Simulation summary

We ran DFT (r2SCAN) on LiAlW2N4 (space group P-3m1) and found that its energy of formation is -0.9 eV per atom. When Hg2SiP2S (space group I-4m2) is calculated with hybrid DFT (HSE06), the computed least direct gap is 0.48 eV. When the (211) surface plane of tetragonal Ga2SiS (space group I-42d) is calculated with DFT (r2SCAN), the surface energy is 0.8 J/m². When orthorhombic CuAsTe (space group Pnma) is calculated with DFT (r2SCAN), the volume is 25 Å³ per atom. When orthorhombic Sc4Si3Se (space group Cmcm) is calculated with DFT (r2SCAN), the volume is 19 Å³ per atom. We ran r2SCAN+rVV10 with independent particles and HSE06's gap, where absorption reaches 1 per μm on KCdCl3 (space group Pnma) (gap: HSE06, wavelength: 589, thickness: 500) (remark: by direct transitions alone, 0.19 eV above the indirect gap) and found that its photon energy at which absorption reaches 1 per μm is 5.26 eV. When chalcopyrite CaGeN2 is calculated with r2SCAN, for one domain at 0 K, the size of the longitudinal piezoelectric coefficient d along c is 0.0 pC/N. When monoclinic hafnium triselenide (space group P21/m) is calculated with optB86b-vdW, the net moment is 0.0 μB per atom. When HgAl2SiAs4 (space group I-42m) (temperature: 300, grain: 50) is calculated with hybrid DFT (HSE06), the lattice thermal conductivity in its best direction at 300 K by the Boltzmann equation in HSE06 is 9.03 W/(m K), the mean lattice thermal conductivity with one isotope of each element at 300 K by the Boltzmann equation in HSE06 is 8.74 W/(m K), the share of the heat-carrying phonons' scattering that is by four-phonon collisions at 300 K by the Boltzmann equation in HSE06 is 17.3 %, the free path beyond which half of the heat is carried at 300 K by the Boltzmann equation in HSE06 is 115.1 nm, the lattice thermal conductivity along a at 300 K by the Boltzmann equation in HSE06 is 9.03 W/(m K) and the lattice thermal conductivity along b at 300 K by the Boltzmann equation in HSE06 is 9.03 W/(m K). We ran DFT (r2SCAN) on monoclinic potassium zinc oxide K4ZnO3 (space group Cc) (remark: without LO-TO splitting) and found that its top optical phonon is 540 cm⁻¹. When WC-type osmium monoboride is calculated with DFT (PBEsol), the density is 16.35 g/cm³, the energy above competing phases is -10 meV/atom and the states at Fermi level is 0.27 per eV per atom. We ran r2SCAN+rVV10 on orthorhombic cesium tin iodide CsSn2I5 (space group Cmmm) and found that its energy of formation is -0.8 eV per atom. When triclinic lithium magnesium platinum sulfide Li4MgPtS4 (space group P-1) (no spin) is calculated with HSEsol, the energy of formation is -1.2 eV per atom. When tetragonal BeSiSb2 (space group I-42d) is calculated with G0W0 from r2SCAN (with r2SCAN's spin-orbit coupling added), the computed least direct gap by G0W0 with spin-orbit coupling is 1.31 eV and the computed excess of the least direct gap over the band gap by G0W0 with spin-orbit coupling is 0.40 eV. When tetragonal calcium tin telluride CaSn4Te5 (space group I4/m) is calculated with r2SCAN+rVV10, the net moment is 0.0 μB per atom. We ran r2SCAN+U on tetragonal barium tantalum vanadium oxide Ba2TaVO6 (space group I4/mmm) and found that its volume is 13 Å³ per atom. When monoclinic Cu2SiF8 (space group C2/m) is calculated with r2SCAN+U+rVV10, the shear modulus is 25 GPa and the Young's modulus is 63 GPa. We ran r2SCAN+rVV10 on trigonal sodium copper sulfide NaCu3S2 (space group P-3m1) and found that its density is 3.83 g/cm³ and its cohesive energy is 3.73 eV/atom. We ran DFT (r2SCAN) on tetragonal scandium technetium aluminum silicide Sc4Tc2AlSi (space group P4/mmm) and found that its shear modulus is 52 GPa and its Young's modulus is 137 GPa. We ran DFT (r2SCAN) on rhombohedral cesium barium tungsten oxide Cs2BaW2O8 (space group R-3m) and found that its computed band gap is 5.6 eV. When monoclinic actinium vanadium oxide AcVO4 (space group P21/c) is calculated with DFT (r2SCAN), the net moment is 0.0 μB per atom. When the (11-20) surface plane of trigonal LiZr3Co3SnBi2 (space group P3m1) (no spin) is calculated with r2SCAN+rVV10, the work function is 3.7 eV. We ran HSE06+D3 on hexagonal ordered GaSe0.5S0.5 (space group P63mc) and found that its net moment is 0.0 μB per atom. When rhombohedral gallia (space group R-3) is calculated with DFT (r2SCAN), the bulk modulus is 213 GPa. Experimentally, Ga2O3 (β, C2/m) has a bulk modulus of 202 GPa.